First-principles data

[a learned potential, on a structure that the potential relaxed and DFT didn't] Li3DyS3 (Pm): MLIP-relaxed volume (no DFT relaxation) = 19.12 Å³ per atom, MLFF formation energy E_form of the MLFF-optimised structure without DFT re-optimisation = -1.836 eV per atom, MLP-predicted formation energy with respect to competing phases for a structure relaxed by the MLP only, without DFT = 45 meV atom⁻¹